Relaxed structures from a DFT study of the gas-phase oxidative addition Rh(CH2CHCH2)(CO)2 + GeH4 → RhH(CH2CHCH2)(GeH3)(CO)2

They can include metastable forms and fragments. Learned potentials proposed many of the starting structures.

A free molecule (5 C, 1 Ge, 9 H, 2 O and 1 Rh atoms, singlet), relaxed in ωB97X-D3(BJ):
18
pbc="F F F"
Rh -0.374 -0.304 0.042
C 0.714 -1.449 -1.666
H 0.278 -0.925 -2.518
H 0.708 -2.541 -1.707
C 1.601 -0.801 -0.807
H 2.208 -1.419 -0.136
C 1.501 0.604 -0.533
H 2.163 1.014 0.234
H 1.282 1.291 -1.353
C 0.228 -0.986 1.803
O 0.528 -1.289 2.856
C -2.119 -1.067 0.056
O -3.186 -1.461 0.039
Ge -1.029 1.809 1.021
H -0.496 1.965 2.466
H -2.563 1.97 1.109
H -0.498 3.025 0.234
H -0.947 0.565 -1.139

A free molecule (5 C, 1 Ge, 9 H, 2 O and 1 Rh atoms, singlet), relaxed in ωB97X-D3(BJ):
18
pbc="F F F"
Rh -0.239 0.365 -0.186
C 1.218 -0.84 0.858
H 0.871 -1.011 1.882
H 1.612 -1.731 0.363
C 1.827 0.42 0.543
H 2.549 0.463 -0.279
C 1.301 1.616 1.031
H 1.671 2.567 0.641
H 0.811 1.651 2.007
C -1.211 1.623 -1.243
O -1.783 2.338 -1.918
C -1.495 0.227 1.338
O -2.254 0.067 2.167
Ge -1.179 -1.605 -1.234
H -2.167 -2.336 -0.295
H -1.969 -1.279 -2.521
H -0.109 -2.647 -1.623
H 0.547 0.112 -1.53
